cleavage of free SbF$_{3}$⁺ into SbF$_{2}$ and F with the charge retained on the F fragment
functional: ωB97M-V//ωB97X-D3(BJ)
remark: not checked against measurements
dissociation energy at 0 K: 10.36 eV

dissociation of NiH⁻ into Ni and H⁻ in the gas phase
functional: ωB97M-V//ωB97X-D3(BJ)
remark: not checked against measurements; the double hybrid and the other functionals disagree; a ground state's spin is unsure
dissociation energy at 0 K: 2.55 eV

gas-phase elimination of the OH⁻ anion from S(OH)$_{2}$⁻ to leave S(OH)
functional: ωB97M-V//ωB97X-D3(BJ)
remark: not checked against measurements; the ion is at best metastable
dissociation energy at 0 K: 1.41 eV

the gas-phase dissociation NiCl2(NH3)⁺ → NiCl(NH3)⁺ + Cl
functional: ωB97M-V//ωB97X-D3(BJ)
remark: not checked against measurements; a ground state's spin is unsure; spin-contaminated; an electronic state is unsure
dissociation energy at 0 K: 1.23 eV

ReO$_{2}$Cl$_{2}$⁺ formation from gaseous ReO$_{2}$Cl$_{3}$⁺ by neutral loss of Cl
functional: ωB97M-V//ωB97X-D3(BJ)
remark: not checked against measurements
dissociation energy at 0 K: 0.38 eV

gas-phase dissociation B(vinyl)3⁻ → B(vinyl)2 + C2H3⁻
functional: ωB97M-V//ωB97X-D3(BJ)
remark: not checked against measurements
dissociation energy at 0 K: 4.52 eV

unimolecular decomposition BCl$_{2}$⁻ → Cl⁻ + BCl in vacuum
functional: ωB97M-V//ωB97X-D3(BJ)
remark: not checked against measurements
dissociation energy at 0 K: 1.22 eV

Co(CO)(NO)(OH$_{2}$)⁺ → Co(CO)(OH$_{2}$)⁺ + NO (gas phase)
functional: ωB97M-V//ωB97X-D3(BJ)
remark: not checked against measurements; unsure, as CCSD(T) disagrees; spin-contaminated
dissociation energy at 0 K: 0.87 eV

gas-phase dissociation BeMe⁺ → Be + CH3⁺
functional: ωB97M-V//ωB97X-D3(BJ)
remark: not checked against measurements
dissociation energy at 0 K: 4.22 eV

the gas-phase dissociation TiF4(OH2)⁺ (in loosely held pieces) → TiF4⁺ + H2O
functional: ωB97M-V//ωB97X-D3(BJ)
remark: not checked against measurements; DFT may falsely share the charge between the ion's pieces
dissociation energy at 0 K: 3.05 eV

the gas-phase dissociation AlF(OH)2⁻ → AlF(OH) + OH⁻
functional: ωB97M-V//ωB97X-D3(BJ)
remark: not checked against measurements
dissociation energy at 0 K: 4.01 eV

gas-phase dissociation Cu(OMe)⁻ → Cu⁻ + OCH3
functional: ωB97M-V//ωB97X-D3(BJ)
remark: not checked against measurements
dissociation energy at 0 K: 2.37 eV